Q: What does r²SCAN+U give for PbV4O9 [P4/n] (temperature: 300)?
A: The share of the heat-carrying phonons' scattering that is by four-phonon collisions at 300 K by the Boltzmann equation in r2SCAN+U is 8.7 % and the free path beyond which half of the heat is carried at 300 K by the Boltzmann equation in r2SCAN+U is 30.1 nm.